Simulation summary

Formula; Case; Method; Remark; W 4f7/2 binding energy (referenced to the Fermi level, calibrated to one measured line) [eV]; W 4f7/2 binding energy shift relative to the substrate peak [eV]
pristine tungsten (110) substrate; W atom (bonded to 6 F) of intact adsorbed WF6, coverage 0.88 per nm²; PBEsol ΔSCF on r2SCAN+rVV10 geometries; "its lab check passed, but had no case like this; at best metastable, as a reacted form is lower; less sure for a transition metal in a compound"; 33.93; 2.54